(001)Si/Al2O3 structure, Al atom (bonded to 5 O at 1.79 to 2.05 Å; 2.1 Å from the defect's centre; 2.0 Å into the amorphous Al2O3 from the interface) at an O vacancy (charge +2; 2.8 Å into the amorphous Al2O3 from the interface) in a stack by HSE06 ΔSCF (remark: atoms' shifts narrowly missed their lab check; one small model of the interface; includes a wider rearrangement of the stack; the frozen core made Al's shifts 12% off in test molecules) → ΔE_B(Al 2p) relative to the same atom in the defect-free system 1.30 eV
Ti3AlC(001)/amorphous HfO2/Ti3AlC(001), Al atom (bonded to 8 Ti at 2.69 to 3.12 Å, 1 Hf at 2.79 Å and 1 La at 3.18 Å; bonded to the added La; in the electrode's outer plane) at La on Hf's site (2.7 Å into the amorphous HfO2 from the electrode's outer plane) in a stack by PBEsol ΔSCF on r²SCAN geometries (remark: atoms' shifts narrowly missed their lab check; one small model of the interface; the stack's own moments are left out; the frozen core made Al's shifts 12% off in test molecules) → ΔE_B(Al 2p) relative to the same atom in the defect-free system -0.05 eV, initial-state contribution to the Al 2p core-level shift relative to the same atom without the defect 0.00 eV, Al 2p ΔBE, final-state part (with defect minus without, same atom) -0.05 eV
Al2O3/Al0.25Ga0.75N(0001) stack, Al atom (bonded to 4 O at 1.75 to 1.84 Å; 2.2 Å from the defect's centre; 4.1 Å into the amorphous Al2O3 from the interface at the Ga face (0001) of Al0.25Ga0.75N) at an O vacancy (charge +2; 3.6 Å into the amorphous Al2O3 from the interface at the Ga face (0001) of Al0.25Ga0.75N) in a stack by HSE06 ΔSCF (remark: atoms' shifts narrowly missed their lab check; one small model of the interface; the glass has partly ordered; includes a wider rearrangement of the stack; the frozen core made Al's shifts 12% off in test molecules) → ΔE_B(Al 2p) relative to the same atom in the defect-free system 1.36 eV
Al0.25Ga0.75N coherently grown on (0001)-oriented GaN, Al atom (bonded to 3 N at 1.81 to 1.82 Å; 2.4 Å from the defect's centre; 0.8 Å into the Al0.25Ga0.75N from the interface at the N face (000-1) of GaN) at an N vacancy (charge +3; 1.6 Å into the Al0.25Ga0.75N from the interface at the N face (000-1) of GaN) in a stack by HSE06 ΔSCF (remark: atoms' shifts narrowly missed their lab check; one small model of the interface; the alloy is an ordered stand-in; the frozen core made Al's shifts 12% off in test molecules) → ΔE_B(Al 2p) relative to the same atom in the defect-free system 1.83 eV